Calculations on thermal ALD of CoSi2 on Si-terminated CoSi2(111) from Co(EtCp)2, then SiH3CH3 (doses: 10 Pa for 2 s then 100 Pa for 10 s, with 5 s purges) with a mean-field microkinetic model on r2SCAN+rVV10//rev-vdW-DF2 (worse than guessing on published processes) (remark: this model missed its lab check; growth from the precursor alone may be false; the model has no sink for the precursor's carbon, so any that stays limits growth; no growth of CoSi2, with solid SiC favoured; that may be false, as this functional puts deposition too far uphill) yield a net Co deposition per ALD cycle at 100 °C of 0.00 atoms/nm² and a net Si deposition per ALD cycle at 100 °C of 0.00 atoms/nm².